With r²SCAN+D3(BJ), we obtain for an arsenic dopant on an oxygen site (next to 1 Te) in gamma-TeO2 (1 in 16) a total magnetic moment per cell of 1 Bohr magnetons and a highest spin magnetic moment among all atomic sites of 0.505 Bohr magnetons.
With r²SCAN+SOC, we obtain for neutral zinc on the gold site in Au2Cu3Zn3 (Pmmm) (32-atom cell) a N(E) within ~0.4 eV of E_F of 0.265 states/eV per atom.
With PET-OMAD-S (machine-learned potential), we obtain for neutral mercury on the chlorine site (site 2 of 3) in Hg2AsCl2 (C2/m) (40-atom cell, from the pure elements) an energy of formation of 1.4 eV.
Calculations on cubic Laves phase LaCo2 with MACE-MPA-0 (machine-learned potential) yield a cell volume per atom of 16 Å^3/atom.
Calculations on Ga substituting for Mg in Mg6TiO8 (Fm-3m) (16.7% Ga) with DFT-r2SCAN yield a unit-cell edge length a of 8.423 Å, a mean dopant-site bond length (CN = 6) of 2.053 Å and a ΔV_atom/V_atom of -0.133 %.
Calculations on the (10-10) surface of delafossite AgAlO2 (R-3m) (5.8 Å film) with PET-MAD-S 1.6 (machine-learned potential) yield a specific surface energy of 2.6 J/m².
With DFT-PBEsol, we obtain for an iridium dopant on a titanium site in ramsdellite TiO2 (1 in 8) a total magnetic moment per cell of 1 Bohr magnetons and a highest spin magnetic moment among all atomic sites of 0.474 Bohr magnetons.
With DFT-r2SCAN, we obtain for the stannite Cu2HgGeTe4 (100) surface (I-42m) (15.3 Å film) an average nearest-neighbor distance of 2.629 Å, a slab thickness d between the centres of the outermost atoms of 15.89 Å and a closest atom–atom distance of 2.487 Å.
With r²SCAN+rVV10, we obtain for the Pd4NiAl5 (110) surface (P4/mmm) (6.3 Å film) a N(E) within ~0.2 eV of E_F of 0.401 states/eV per atom.
With DFT-PBEsol, we obtain for a neutral vacant gallium site (site 2 of 2) in In2Ga3N5 (Imm2) (30-atom cell) a calculated E_gap (HOMO-LUMO) of 0.026 eV.
With DFT-r2SCAN, we obtain for the Nb2Te3 (110) surface (P21/m) (9.5 Å film) a calculated E_g (direct) of 0.267 eV.
Calculations on In4HgTe3 (P2/c) with r²SCAN+SOC yield a N(E) within ~0.4 eV of E_F of 0.356 states/eV per atom.